Simulation summary

At the HSE06 on r2SCAN geometries level, an In atom (bonded to 5 O; 3.31 Å from the defect) at an O vacancy (charge 0; the missing O was bonded to 3 Ga; nearest metals Ga at 1.6 Å, Ga at 2.0 Å, Ga at 2.1 Å, In at 3.3 Å and Ga at 3.4 Å) in a-In-Ga-O (cation ratio In:Ga = 1:2) (remark: such values missed their lab check, which had only other elements; a learned potential made the glass; includes a lasting rearrangement of the glass) shows a quadrupole coupling C_Q of ¹¹⁵In of 350 MHz. At the LAK on r2SCAN geometries level, an In atom (bonded to 6 O at 2.08 to 2.38 Å) in non-crystalline In–Ga–Zn oxide with [In]:[Ga]:[Zn] = 10:1:1 (defect-free, quenched sample 6) (remark: such values missed their lab check, which had only other elements; a learned potential made the glass) shows a quadrupole coupling C_Q of ¹¹⁵In of -237 MHz. According to LAK on r2SCAN geometries, an In atom (bonded to 4 O; 3.23 Å from the defect) at an O vacancy (charge 0; the missing O was bonded to 3 In and 1 Zn; nearest metals In at 1.7 Å, Zn at 1.9 Å, In at 2.5 Å, In at 2.6 Å and In at 3.2 Å) in non-crystalline In–Ga–Zn oxide with [In]:[Ga]:[Zn] = 2:1:3 (remark: such values missed their lab check, which had only other elements; a learned potential made the glass; includes a lasting rearrangement of the glass) has a quadrupole coupling C_Q of ¹¹⁵In of -323 MHz. According to DFT-r2SCAN, an In atom (bonded to 5 O; 2.78 Å from the defect) at an O vacancy (charge +2; the missing O was bonded to 4 In; nearest metals In at 2.6 Å, In at 2.7 Å, In at 2.7 Å, In at 2.8 Å and Zn at 3.4 Å) in amorphous In-Zn oxide (In:Zn = 1:1) (remark: such values missed their lab check, which had only other elements; a learned potential made the glass; includes a lasting rearrangement of the glass; the sign means little, as η is near 1) has a quadrupole coupling C_Q of ¹¹⁵In of 162 MHz and a field-gradient asymmetry η of 0.97.